compound & functional & remark & log10 of the high-pressure-limit rate constant (cm³ molecule⁻¹ s⁻¹) at 100 °C & log10 of the high-pressure-limit rate constant (cm³ molecule⁻¹ s⁻¹) at 200 °C & log10 of the high-pressure-limit rate constant (cm³ molecule⁻¹ s⁻¹) at 300 °C & log10 of the high-pressure-limit rate constant (cm³ molecule⁻¹ s⁻¹) at 400 °C \\
\hline
gas-phase ligand exchange PtH2(MeCp)(CH3) + BH3 → PtH3(MeCp) + BH2CH3 & transition-state theory with Eckart tunneling on ωB97M-V//ωB97X-D3(BJ) & not checked against measurements & -23.3 & -21.2 & -19.8 & -18.8 \\